First-principles data

Formula & Space group & Case & Method & Remark & Result \\
\hline
SnNbS2Se2 & P-3m1, trigonal & - & optB86b-vdW & - & density of states within about 0.2 eV of the Fermi level 0.406 states/eV per atom \\
Ni4Pt2FeMn & Pmm2, orthorhombic & -0.8% biaxial strain in the (001) plane & PBEsol & - & density of states within about 0.2 eV of the Fermi level 0.872 states/eV per atom; spin polarisation near the Fermi level -16.36 %; largest spin moment on one atom 3.341 μB; energy relative to the unstrained cell 1.505 meV/atom; mean in-plane stress, positive in tension -2.343 GPa \\
ZnMg7 & P-6m2, hexagonal & - & PBEsol & doubtful & density of states within about 0.2 eV of the Fermi level 0.330 states/eV per atom \\
Sn4AuPd2 & R-3m, rhombohedral & at 2.5 GPa & WC & - & density of states within about 0.2 eV of the Fermi level 0.337 states/eV per atom \\
VWZr2C4 & R-3m & - & PBEsol & - & density of states within about 0.2 eV of the Fermi level 0.382 states/eV per atom \\
LaCoPdSb2 & P4/nmm & - & LDA & - & density of states within about 0.2 eV of the Fermi level 0.493 states/eV per atom \\
V4WIr5 & P4/mmm & - & TM & - & density of states within about 0.2 eV of the Fermi level 0.968 states/eV per atom \\
Pt2TiS3Se3 & P3m1, trigonal & - & LDA & - & density of states within about 0.2 eV of the Fermi level 0.159 states/eV per atom \\
Pd3Al & Pm-3m & - & MVS & - & density of states within about 0.2 eV of the Fermi level 0.711 states/eV per atom; mean Fermi velocity 3.789 10⁵ m/s \\
Sn7Gd3 & Cmmm, orthorhombic & - & HSE06 & - & density of states within about 0.2 eV of the Fermi level 0.336 states/eV per atom; spin polarisation near the Fermi level -3.04 %; largest spin moment on one atom 7.148 μB \\
Al3Co5 & P3m1, trigonal & on the lattice of Cu5Al3 & PBEsol & - & density of states within about 0.2 eV of the Fermi level 0.909 states/eV per atom; spin polarisation near the Fermi level -47.33 %; largest spin moment on one atom 1.809 μB \\
BeHg2Te3 & I4/mmm, tetragonal & - & r2SCAN & - & density of states within about 0.2 eV of the Fermi level 0.465 states/eV per atom \\
Li4Pd2GaAl & P-6m2 & - & r2SCAN & - & density of states within about 0.2 eV of the Fermi level 0.391 states/eV per atom \\
V2ZrSeS5 & Cm, monoclinic & - & rev-vdW-DF2 & - & density of states within about 0.2 eV of the Fermi level 0.521 states/eV per atom; spin polarisation near the Fermi level 62.53 %; largest spin moment on one atom 0.976 μB \\
Ag5Ca4Sr & P4/mmm, tetragonal & -1% biaxial strain in the (001) plane & mTASK & - & density of states within about 0.2 eV of the Fermi level 0.620 states/eV per atom \\
Bi3PtNi & P21/m, monoclinic & - & HSE06 & - & density of states within about 0.2 eV of the Fermi level 0.419 states/eV per atom \\